Ti₂SnO₆ (P-31m) by HSE06+BSE -> lowest direct exciton binding energy 0.458 eV, refractive index at λ = 589 nm from the Bethe–Salpeter equation 2.460
HfTi₃C₂As₂ (P3m1) by MACE-MPA-0 (machine-learned potential) -> arithmetic mean of the Voigt and Reuss shear moduli 92.26 GPa, polycrystalline Young's modulus (Hill) 234.1 GPa, c11 273.3 GPa, c12 110.2 GPa, c13 121.1 GPa, c33 268.6 GPa
YZnSbO (P4/nmm) by AM05 (remark: doubtful: the gap is so narrow that the bands may be inverted) -> me* 0.83 mₑ
AgBC₄N₄ (P-43m) by vdW-DF3-opt2 -> computed E_gap 4.21 eV
Mo₂TaNbC₄ (Pmm2) by PBEsol -> heat of formation -0.29 eV atom⁻¹
Na₂HgSiS₄ (I-42m), uniaxial ε_[110] = -4.5%, ε⊥ = 0 by HISS -> minimum optical phonon frequency ω_min at the Γ point (imaginary modes negative) 42.15 cm⁻¹
Cs₄Ba₃SrBi₄ (I-42m) by PBEsol -> directionally averaged hole effective mass (harmonic mean) 0.795 mₑ, arithmetic mean of the Voigt and Reuss shear moduli 5.32 GPa, polycrystalline Young's modulus (Hill) 13.94 GPa, highest phonon frequency at q = 0 for the cell used in the calculation 116.7 cm⁻¹, ΔE_mix vs. P4/nmm CsSrBi and P4/nmm CsBaBi 2.158 meV/atom, Voigt-Reuss-Hill Poisson ratio ν_VRH 0.309
Sr₂ZnO₃ (Immm) by rigid-ion Morse (force field) -> arithmetic mean of the Voigt and Reuss shear moduli 43.71 GPa, polycrystalline Young's modulus (Hill) 112.2 GPa, Voigt-Reuss-Hill Poisson ratio ν_VRH 0.283, polycrystalline longitudinal sound velocity 5.204 km s⁻¹, transverse elastic wave velocity in the polycrystal 2.863 km s⁻¹, ΘD (elastic) 385.4 K
Ti₃Pd₃GeSi₂ (P-62m) by PBEsol -> atomic volume 14.8 Å³ per atom
AlB2-type ZrB₂ by PET-MAD-S 1.6 (machine-learned potential) (remark: without LO-TO splitting) -> maximum zone-center phonon frequency (no LO-TO splitting) 680 cm⁻¹
Rb₂PdCuCl₆ (Fm-3m) by PBEsol -> heat of formation -1.19 eV atom⁻¹
Ba2H2BrI (P4mm) by r2SCAN -> ρ 4.824 g/cc, nearest-neighbor distance averaged over all atoms 2.949 Å, unit-cell parameter a 4.622 Å, length of lattice vector c 7.791 Å, average nearest-neighbor distance at the 4-coordinate Ba site 2.698 Å
Bi₃InS₆ (R3m) by r2SCAN+D3(BJ) -> minimum optical phonon frequency ω_min at the Γ point (imaginary modes negative) 17.42 cm⁻¹
Cd₃Zn₃Te₅Se (Cm), at the lattice parameters of Pb₃Zn₃Te₅Se by HSE06 -> computed E_gap 1.37 eV
Fe6BSiGe (P-6) by r2SCAN+rVV10 -> atomic volume 10.9 Å³ per atom
MnIrPtAu (Pmmm) by PBEsol (remark: not the ground state) -> Voigt-Reuss-Hill Poisson ratio ν_VRH 0.326, polycrystalline longitudinal sound velocity 4.494 km s⁻¹, transverse elastic wave velocity in the polycrystal 2.284 km s⁻¹, ΘD (elastic) 311.0 K
Rb₂PbI₄ (C2/m) by PBEsol -> total (electronic + ionic) dielectric constant 12.0
SrRu2As2 (I4/mmm) by r2SCAN -> heat of formation -0.78 eV atom⁻¹
SrMgZn₃ (I-4m2) by rSCAN -> average DOS within approximately ±0.2 eV of the Fermi level 0.530 states/eV per atom
SrAlPt2Ga4 (Amm2), on the lattice of SrMgPt2Ga4 by r2SCAN -> nearest-neighbor distance averaged over all atoms 2.618 Å, average nearest-neighbor distance at the 13-coordinate Al site 3.117 Å
MgCuAs (P63/mmc) by HSE06 (remark: doubtful) -> computed smallest valence-to-conduction band gap at the same k-point 0.370 eV
Sr₆SnPbNF (F-43m), at the lattice parameters of Ca₆SnPbNF by r2SCAN -> nearest-neighbor distance averaged over all atoms 2.625 Å, average nearest-neighbor distance at the 2-coordinate Sr site 2.451 Å
Rb₄Li₂BiSb (Amm2) by LDA -> me* 0.13 mₑ
epsilon-Cu₃Sn (Pmmn), -0.8% equibiaxial strain in (001) by SevenNet-l3i5 (machine-learned potential) -> minimum optical phonon frequency ω_min at the Γ point (imaginary modes negative) 73.05 cm⁻¹
SrY₂P (R-3m) by r2SCAN -> electrical resistivity at 300 K 75.7 μΩ-cm
RbKSe (F-43m) by PBEsol -> Voigt-Reuss-Hill Poisson ratio ν_VRH 0.303, polycrystalline longitudinal sound velocity 3.033 km s⁻¹, transverse elastic wave velocity in the polycrystal 1.613 km s⁻¹, ΘD (elastic) 157.4 K
Ti2Zn (P63/mmc) by r2SCAN (remark: doubtful: a missing or small moment may come from starting with too little spin, or none) -> heat of formation -0.12 eV atom⁻¹
Hf₃S₃SeTe₂ (P31m) by rev-vdW-DF2 -> atomic volume 25.3 Å³ per atom
Cd₄S₂SeTe (I-4m2), at a pressure of 1.5 GPa by SevenNet-0 (machine-learned potential) -> atomic volume 23.1 Å³ per atom
MgRuCuSn (F-43m) by HSE06 (remark: without LO-TO splitting) -> maximum zone-center phonon frequency (no LO-TO splitting) 274 cm⁻¹
InGaSSe2 (Cc) by r2SCAN+D4 -> computed E_gap 1.98 eV
ZrTa₂C (Cmmm) by r2SCAN+SOC -> heat of formation -0.51 eV atom⁻¹